Calculated properties

Q: What does a collision-limit estimate on ωB97M-V//PBE0-D3(BJ) give for the gas-phase reaction [In(OiPr)]2 → 2 In(OiPr) (remark: not checked against measurements)?
A: The common logarithm of an upper bound on the high-pressure-limit rate constant in s⁻¹ at 200 °C is 2.6, the common logarithm of an upper bound on the high-pressure-limit rate constant in s⁻¹ at 300 °C is 5.6 and the common logarithm of an upper bound on the high-pressure-limit rate constant in s⁻¹ at 400 °C is 7.7.

Q: What does rev-vdW-DF2 give for rock-salt HfN (#225) (remark: not checked against measurements)?
A: The ΔE<sub>f</sub> is -1.85 eV per atom.
As measured, HfN (Fm-3m) has a formation enthalpy of -374 kJ/mol (298 K).

Task: estimate the r²SCAN+rVV10 result for tetragonal P42/nmc ZrO<sub>2</sub> co-doped with La on 3.12% of cation sites and F on 1.56% of anion sites (σ = 0, single SQS configuration, Zr<sub>31</sub>LaO<sub>63</sub>F) (remark: not checked against measurements).
Answer: orientationally averaged ε<sub>∞</sub> 5.05

Q: What does HSE06 (relaxed in HSE06) give for N on O's site in amorphous In-Ga-Zn oxide (In:Ga:Zn = 3:2:1) (at an O site originally bonded to Ga at 1.85 Å, Ga at 1.88 Å, In at 2.20 Å) (remark: a learned potential made the glass; not checked against measurements, and a related check on crystals missed; one site in one model)?
A: The U_eff is 0.43 eV.